interfacial Pt in the Ru(0001)/Ti-TiN(111) coincidence interface (Ti-terminated TiN) (one solute atom per 1.01 nm², matched at 16:13 surface cells, rotated by 13.9°, TiN strained by 0.3% and 0.3%) was studied in RPBE (remark: the same calculation in r2SCAN missed its lab check; an idealized interface, with no sites tried inside the TiN; the conductor would break within itself first), where its Rice-Wang ΔW_sep per solute, solute retained on the cleaved Ru surface (< 0 embrittling) equals -0.03 eV.